Calculated properties

Formula; Space group; System; Method; Remark; Result
AlB2P3; P3m1; +0.5% uniaxial strain along [0001]; PET-OMAD-S (machine-learned potential); -; "strain energy 0.322 meV per atom; applied uniaxial stress (σ > 0 for tension) 1.388 GPa"
SrZrO3; Pnma; +2.25% biaxial strain in the (001) plane; rigid-ion Morse (force field); -; "strain energy 12.40 meV per atom; mean in-plane stress σ_∥ (positive = tensile) 6.169 GPa"
Si (silicon); Ia-3; ε_biax = +1% in the (001) plane; DFT-LDA; -; "strain energy 2.007 meV per atom; mean in-plane stress σ_∥ (positive = tensile) 1.754 GPa"
ScAlN2; Cm; uniaxially strained by +1.5% along [001]; r²SCAN; -; "strain energy 0.422 meV per atom; applied uniaxial stress (σ > 0 for tension) 1.020 GPa"
ZrMo2O8 (zirconium molybdate); P-3m1; ε_biax = +1.5% in the (0001) plane; PET-OMat-S+D3(BJ) (machine-learned potential); -; "strain energy 1.670 meV per atom; mean in-plane stress σ_∥ (positive = tensile) 1.337 GPa"
Sn2S3Se; -; two-dimensional crystal, +6% uniaxial strain along the shortest lattice vector, other dimensions fixed; r²SCAN; -; "strain energy 28.54 meV per atom; 2D uniaxial stress σ (positive in tension) 3.547 N/m"
CdGeS2; I4/mcm; ε_biax = +3.6% in the (001) plane; GGA-PBE; doubtful: it includes the strain energy of another functional's geometry; strain energy -11.04 meV per atom
Pb2SSe; P4/mmm; +2.4% (001) biaxial strain, out-of-plane dimension fixed; SCAN; -; "strain energy 12.92 meV per atom; mean in-plane stress σ_∥ (positive = tensile) 3.051 GPa"
Ta2Co; I4/mcm; ε_biax = +2% in the (001) plane; EAM (force field); -; "strain energy 10.63 meV per atom; mean in-plane stress σ_∥ (positive = tensile) 5.487 GPa"
Mo2S3Se; -; sheet, -1.5% uniaxial strain along a shortest lattice vector; r²SCAN; -; "strain energy 2.920 meV per atom; 2D uniaxial stress σ (positive in tension) -2.009 N/m"
Mg3ZnO4; Pm-3m; ε_biax = +1% in the (001) plane; DFT-LDA; -; "strain energy 1.855 meV per atom; mean in-plane stress σ_∥ (positive = tensile) 3.098 GPa"
Ta3Mo3C4; P3m1; ε_biax = +0.8% in the (0001) plane; PET-OMat-S (machine-learned potential); -; "strain energy 2.270 meV per atom; mean in-plane stress σ_∥ (positive = tensile) 3.648 GPa"
NbVO4; Cmmm; +2.25% (001) biaxial strain, out-of-plane dimension fixed; MACE-MPA-0 (machine-learned potential); not the ground state; "strain energy 12.21 meV per atom; mean in-plane stress σ_∥ (positive = tensile) 7.110 GPa"
Pt2InP; Pmn2_1; +2% axial strain along [001] at fixed cross-section; PET-OMAD-S (machine-learned potential); -; "strain energy 5.086 meV per atom; applied uniaxial stress (σ > 0 for tension) 4.716 GPa"
Sr2PbO4 (strontium orthoplumbate); Pbam; uniaxially strained by +1.5% along [100]; GGA-PBEsol; -; "strain energy 1.443 meV per atom; applied uniaxial stress (σ > 0 for tension) 2.137 GPa"
Li8GeO6; R-3; ε_biax = -0.8% in the (0001) plane; PET-OMat-S+D3(BJ) (machine-learned potential); -; "strain energy 0.786 meV per atom; mean in-plane stress σ_∥ (positive = tensile) -2.054 GPa"
AgIn; P3m1; ε_biax = +0.8% in the (0001) plane; r²SCAN; -; "strain energy 0.596 meV per atom; mean in-plane stress σ_∥ (positive = tensile) 0.522 GPa"
GeSe (germanium selenide); -; two-dimensional crystal, under an in-plane biaxial strain of +3%; AM05; -; "strain energy 12.66 meV per atom; mean in-plane stress (σ_xx + σ_yy)/2 (negative in compression) 1.431 N/m"
Hf2SnSiO8; I-4m2; uniaxially strained by +1.2% along [110]; PET-OMAD-S (machine-learned potential); -; "strain energy 0.688 meV per atom; applied uniaxial stress (σ > 0 for tension) 1.552 GPa"
In2Al2N3As; Cm; uniaxially strained by -1.2% along [010]; PET-OMAD-S (machine-learned potential); -; "strain energy 0.684 meV per atom; applied uniaxial stress (σ > 0 for tension) -1.272 GPa"
Ga2Al5P2As5; R3m; -4.5% axial strain along [1-100] at fixed cross-section; PET-MAD-S 1.6 (machine-learned potential); -; "strain energy 20.09 meV per atom; applied uniaxial stress (σ > 0 for tension) -6.634 GPa"
Al4PAs3; Cm; ε_biax = -2.25% in the (001) plane; MACE-MPA-0+D3(BJ) (machine-learned potential); -; "strain energy 8.515 meV per atom; mean in-plane stress σ_∥ (positive = tensile) -2.758 GPa"
FePdB2; Amm2; +2.4% biaxial strain in the (001) plane, other dimensions held; GGA-PBE; doubtful; strain energy 16.16 meV per atom
Cd3Hg3Zn2Se8; Cmm2; ε_biax = +0.8% in the (001) plane; r²SCAN; -; "strain energy 0.515 meV per atom; mean in-plane stress σ_∥ (positive = tensile) 0.376 GPa"
Cd5HgSe3Te3; Cm; +1% uniaxial strain along [100], other dimensions held; r²SCAN; -; "strain energy 0.501 meV per atom; applied uniaxial stress (σ > 0 for tension) 0.667 GPa"
Fe5Co6Pt2Ni; P4mm; +1.5% uniaxial strain along [110]; PET-OMat-S (machine-learned potential); -; "strain energy 1.444 meV per atom; applied uniaxial stress (σ > 0 for tension) 2.584 GPa"
TaNbC2; P-6m2; ε_biax = -0.8% in the (0001) plane; PET-OMat-S (machine-learned potential); -; "strain energy 2.622 meV per atom; mean in-plane stress σ_∥ (positive = tensile) -4.578 GPa"
TiZrS4; P3m1; uniaxially strained by -0.75% along [11-20]; PET-MAD-S 1.6+D3(BJ) (machine-learned potential); -; "strain energy 0.468 meV per atom; applied uniaxial stress (σ > 0 for tension) -0.965 GPa"
SnGe3; P-3m1; ε_biax = -1.6% in the (0001) plane; GFN1-xTB (tight binding); -; "strain energy 5.204 meV per atom; mean in-plane stress σ_∥ (positive = tensile) -2.002 GPa"
Ge3C; P2/m; +2.4% (001) biaxial strain, out-of-plane dimension fixed; SevenNet-l3i5 (machine-learned potential); doubtful: it relaxed to a cell whose proportions differ from the given one's by over 8%; "strain energy 9.644 meV per atom; mean in-plane stress σ_∥ (positive = tensile) 3.251 GPa"
W (tungsten); -; ε_biax = +1% in the (001) plane; GGA-PBEsol; doubtful; strain energy 5.043 meV per atom
kotoite (Mg3B2O6); -; -4.5% (010) biaxial strain, out-of-plane dimension fixed; PET-OMat-S (machine-learned potential); -; "strain energy 46.35 meV per atom; mean in-plane stress σ_∥ (positive = tensile) -19.06 GPa"